First-principles data

| formula | space group | system | method | result | observed |
|---|---|---|---|---|---|
| monoclinic ordered Sb2S0.5Se0.5Te2 | Pm | - | r²SCAN+D3(BJ) | lattice parameter along the a axis 7.258 Å; b 4.178 Å; cell length c 10.25 Å; mass density 6.084 g/cc; average nearest-neighbor distance ⟨dNN⟩ 2.858 Å; β (conventional cell) 103.3 ° | - |
| orthorhombic ordered Si0.5Ge0.5 | Pmma | 1 GPa | DFT (PBEsol) | calculated band gap 0.25 eV | Si0.5Ge0.5 (alloy, amorphous): optical gap = 1.43 eV (film, hydrogenated a-Si,Ge:H, about 50 at.% Ge, magnetron sputtered, Tauc plot) |
| orthorhombic GeHfPdSi | Pmn2_1 | - | DFT (PBEsol) | average volume per atom 17.0 Å3/atom | - |
| cubic AlNbO6Pb2 | Fm-3m | under +3.6% shear between [001] and [110] | r²SCAN+rVV10 | elastic strain energy 5.665 meV atom⁻¹; tangential stress 4.212 GPa | - |
| cubic AlH6K2Li | Fm-3m | (001) biaxial strain, ε = +0.8% | r²SCAN+D3(BJ)-ATM | elastic strain energy 0.274 meV atom⁻¹; direction-averaged in-plane stress σip (positive for tension) 0.470 GPa | - |
| tetragonal MoZr7 | P4/mmm | constrained to the Ta7Mo lattice | HSE06 hybrid DFT | calculated band gap 0.00 eV | - |
| trigonal HMgPRa | P3m1 | (0001) biaxial strain, ε = +1% | r²SCAN+D3(BJ) | elastic strain energy 1.582 meV atom⁻¹; direction-averaged in-plane stress σip (positive for tension) 1.120 GPa | - |
| hexagonal C2MoSi | P6_3mc | - | BEEF-vdW | DOS within ~0.2 eV of EF 0.362 states/eV per atom | - |